Simulation summary

compound & space group & system & theory & remark & highest zone-center phonon [cm⁻¹] \\
\hline
ordered Ga₀.₂₅Al₀.₇₅P₀.₇₅Sb₀.₂₅ & Cm, no. 8 & under uniaxial strain of -1% in the [010] direction & HISS & without LO-TO splitting & 439 \\
Ta₃Pb & P4/mmm, no. 123 & - & r2SCAN & without LO-TO splitting & 186 \\